Mn1 S3 Zr1 (No. 11), (1 0 0)-oriented surface, 13.9 Å thick film
functional: HLE17
WF: 6.39 eV

Ge1 Li2 Pb1 Se4 (No. 121), (1 0 0)-oriented surface, 10.3 Å thick film
functional: hybrid DFT (HSE06)
surface energy: 0.30 J/m²

HfTi2Sb, (001) film, about 8 Å thick (on the ordered crystal's own axes), with Zr for the outermost Ti
functional: DFT (PBEsol)
WF: 3.97 eV

Al4 As1 Ga2 Sb5 (No. 156), Mg(Al) (site 2 of 4), 1 out of 16
functional: DFT (r2SCAN)
energy of substitution: 0.43 eV

Si5 Ta2 Zr4 (No. 12)
functional: MACE-MPA-0 (machine-learned potential)
Debye temperature from elastic constants: 353.5 K

Rb2AgAuH6 (I4/mmm)
functional: DFT (PBEsol)
compression modulus: 17 GPa

Lu1 Pt2 Si2 (No. 129), Sc(Lu), 1 out of 8
functional: DFT (PBEsol)
DOS near E_F (about ±0.4 eV): 0.445 states/eV per atom

Ba1 P3 (No. 12), Sb(P) (3-fold site), 1 out of 24
functional: r2SCAN+rVV10
energy of substitution: 0.75 eV